Computed values

amorphous SiO2 with 4.1 OH per nm², reaction O-[C3H9Si]* + WCl5 → O-WCl4* + [C3H9Si]Cl at a full inhibitor layer of (dimethylamino)trimethylsilane (bound by SiMe3(NMe2) + H* → SiC3H9* + C2H7N; 2.8 per nm²), less one molecule per cell,, 1.45 nm² cell by r²SCAN+rVV10 (remark: an unconfirmed saddle; one patch of a glass that a learned potential made; the slab has a lower form) -> reacting Si-Cl distance at the transition state 3.75 Å, reacting W-O distance at the transition state 1.99 Å, reacting Si-O distance at the transition state 2.76 Å, reacting W-Cl distance at the transition state 2.37 Å